DFT results

InGaZnO4 (amorphous, low density, 4.75 g/cm³), Ga atom (bonded to 4 O at 1.82 to 1.90 Å), defect-free, quenched sample 8
functional: LAK on r2SCAN geometries
remark: such values missed their lab check; a learned potential made the glass
quadrupole coupling C_Q of ⁷¹Ga: -19.5 MHz

amorphous 1:3:2 indium-gallium-zinc oxide, Ga atom (bonded to 5 O at 1.86 to 2.07 Å), defect-free, quenched sample 2
functional: LAK on r2SCAN geometries
remark: such values missed their lab check; a learned potential made the glass
quadrupole coupling C_Q of ⁷¹Ga: 11.4 MHz